Co7Pd2Ni (space group P3m1, trigonal) was studied in GGA-PBEsol, where its cell parameter a equals 2.547 Å and its c lattice constant equals 20.31 Å. Sc substituting for Hf in Hf3AuCu2Zn3 (space group P31m) (1 in 9) was studied in r²SCAN, where its cell parameter a equals 6.952 Å, its c lattice constant equals 3.531 Å, its ⟨d⟩ from the doped site to its 11 NNs equals 2.895 Å and its per-atom volume change ΔV/V0 equals 0.268 %. WPd9Zn2 (space group P4/mmm) was studied in r²SCAN, where its cell parameter a equals 3.872 Å and its c lattice constant equals 11.74 Å. A vanadium-for-Cd substitution (site 3 of 3) in ordered Mg0.125Cd0.875Te (space group I-42m, tetragonal) (sublattice concentration 1/14) was studied in r²SCAN, where its cell parameter a equals 6.558 Å, its c lattice constant equals 25.94 Å, its ⟨d⟩ from the doped site to its 4 NNs equals 2.762 Å and its per-atom volume change ΔV/V0 equals -0.608 %.